Co₂RhPt₃ (space group Cmmm, #65) | r²SCAN | sizes of spin moments (with spin-orbit coupling, Rh) 0.95 μB | sizes of spin moments (with spin-orbit coupling, Pt) 0.41 μB | net spin moment (with spin-orbit coupling) 6.32 μB per formula unit
Ni₃Pa(BO₃)₄ (space group C2, #5) | r²SCAN+U | sizes of spin moments (with spin-orbit coupling, Ni) 1.62 μB | net spin moment (with spin-orbit coupling) 4.99 μB per formula unit
RbFe₂AuCl₈ (space group P-1, #2) | r²SCAN+U+rVV10 | sizes of spin moments (with spin-orbit coupling, Fe) 3.87 μB | sizes of spin moments (with spin-orbit coupling, Cl) 0.14 μB
NiPt (space group Cmmm, #65) | r²SCAN | sizes of spin moments (with spin-orbit coupling, Pt) 0.28 μB | net spin moment (with spin-orbit coupling) 1.12 μB per formula unit
Fe₂PtAl (space group F-43m, #216) | r²SCAN | sizes of spin moments (with spin-orbit coupling, Pt) 0.26 μB | net spin moment (with spin-orbit coupling) 5.36 μB per formula unit
Hf₆FeZn₂ (space group P-62m, #189) | r²SCAN | sizes of spin moments (with spin-orbit coupling, Fe) 1.42 μB
Y3CoPt (space group P21/c) | r²SCAN | sizes of spin moments (with spin-orbit coupling, Co) 1.09 μB
Fe2Pd5Au5 (space group C2/m) | r²SCAN | sizes of spin moments (with spin-orbit coupling, Fe) 3.54 μB
pyrite-type MnTe₂ (space group Pa-3, #205) | r²SCAN+rVV10 | sizes of spin moments (with spin-orbit coupling, Mn) 4.35 μB
GdRuIrGe2 (space group I-4m2) | r²SCAN | sizes of spin moments (with spin-orbit coupling, Gd) 7.07 μB
NaLiPaSe₃ (space group P2₁/m, #11) | r²SCAN+rVV10 | sizes of spin moments (with spin-orbit coupling, Pa) 0.85 μB
UI₂Cl (space group Cmcm, #63) | r²SCAN+rVV10 | sizes of spin moments (with spin-orbit coupling, U) 2.56 μB | net spin moment (with spin-orbit coupling) 2.90 μB per formula unit
EuHf(PO₄)₂ (space group C2/m, #12) | r²SCAN | sizes of spin moments (with spin-orbit coupling, Eu) 6.79 μB | net spin moment (with spin-orbit coupling) 6.98 μB per formula unit
Ti₃CrPt₁₂ (space group P4/mmm, #123) | r²SCAN | sizes of spin moments (with spin-orbit coupling, Cr) 3.40 μB | net spin moment (with spin-orbit coupling) 3.55 μB per formula unit
Cr₃Rh₂Ir₃ (space group Immm, #71) | r²SCAN | sizes of spin moments (with spin-orbit coupling, Rh) 0.31 μB | net spin moment (with spin-orbit coupling) 2.10 μB per formula unit
Am₅As₂O₁₀Cl (space group C2/m, #12) | r²SCAN | sizes of spin moments (with spin-orbit coupling, Am) 5.23 μB
Pu₂TcH₆ (space group Fm-3m, #225) | r²SCAN | sizes of spin moments (with spin-orbit coupling, Pu) 4.67 μB | net spin moment (with spin-orbit coupling) 10.69 μB per formula unit
Ce₂UN₃ (space group Immm, #71) | r²SCAN | sizes of spin moments (with spin-orbit coupling, Ce) 0.54 μB | sizes of spin moments (with spin-orbit coupling, U) 0.99 μB
double perovskite Ca₂MgIrO₆ | r²SCAN | sizes of spin moments (with spin-orbit coupling, Ir) 1.06 μB | sizes of spin moments (with spin-orbit coupling, O) 0.16 μB
NpBe₁₃ (space group Fm-3c, #226) | r²SCAN | sizes of spin moments (with spin-orbit coupling, Np) 3.35 μB
OsO2Br2 (space group I4/mmm) | r²SCAN+rVV10 | sizes of spin moments (with spin-orbit coupling, Os) 0.13 μB
Sc8Sn2Te (space group C2/m) | r²SCAN | sizes of spin moments (with spin-orbit coupling, Sc) 0.15 μB
Hf₂ZrFeIr₂Al₃ (space group Cm, #8) | r²SCAN | sizes of spin moments (with spin-orbit coupling, Fe) 1.89 μB
Ni₇PdPt₄ (space group P-1, #2) | r²SCAN | sizes of spin moments (with spin-orbit coupling, Ni) 0.92 μB | sizes of spin moments (with spin-orbit coupling, Pd) 0.27 μB | sizes of spin moments (with spin-orbit coupling, Pt) 0.33 μB | net spin moment (with spin-orbit coupling) 7.43 μB per formula unit
Ca6NiBi2 (space group P-62m) | r²SCAN+rVV10 | sizes of spin moments (with spin-orbit coupling, Ni) 0.33 μB
BaMn₂Sb₂ (space group I4/mmm, #139) | r²SCAN+rVV10 | sizes of spin moments (with spin-orbit coupling, Mn) 4.12 μB
Ra₂CoReO₆ (space group Fm-3m, #225) | r²SCAN+U | sizes of spin moments (with spin-orbit coupling, Co) 2.61 μB | sizes of spin moments (with spin-orbit coupling, Re) 0.39 μB | net spin moment (with spin-orbit coupling) 2.04 μB per formula unit
KSrUBr6 (space group P-31c) | r²SCAN+U | sizes of spin moments (with spin-orbit coupling, U) 2.68 μB | net spin moment (with spin-orbit coupling) 2.90 μB per formula unit
TiPt (space group P2₁/m, #11) | r²SCAN | sizes of spin moments (with spin-orbit coupling, Ti) 0.34 μB
Na₂BaNpCl₈ (space group P2/m, #10) | r²SCAN+rVV10 | sizes of spin moments (with spin-orbit coupling, Np) 2.72 μB | net spin moment (with spin-orbit coupling) 2.87 μB per formula unit
Hg₂PdF₆ (space group P4₂/mnm, #136) | r²SCAN | sizes of spin moments (with spin-orbit coupling, Pd) 1.39 μB
RaAc₂Mn₂O₇ (space group I4/mmm, #139) | r²SCAN+U | sizes of spin moments (with spin-orbit coupling, Mn) 3.56 μB | net spin moment (with spin-orbit coupling) 8.00 μB per formula unit